DFT results

crystal, case, method, remark, a_iso(¹¹⁵In) [MHz], weakest principal hyperfine coupling to the indium-115 nucleus [MHz], principal hyperfine parameter Aii of ¹¹⁵In (second largest in magnitude) [MHz], largest-magnitude principal value of the ¹¹⁵In hyperfine tensor [MHz]
low-density amorphous InGaZnO₄ (5.24 g/cm³), "In atom (neighbours O at 2.06, 2.06, 2.08 and 2.12 Å; nearest metal Zn at 3.17 Å; 3.74 Å from the defect) at an O vacancy (charge +1; the missing O was bonded to 1 In, 1 Ga and 1 Zn; nearest metals Ga at 1.5 Å, Zn at 2.0 Å, In at 2.4 Å, Zn at 3.0 Å and In at 3.6 Å)", r²SCAN, not checked against measurements; a learned potential made the glass; this method's Ga and In couplings were 30 to 70% too small in two measured radicals; the isotropic part lacks core polarization; this form is never the stable one in HSE06, 96.0, 93.0, 94.0, 102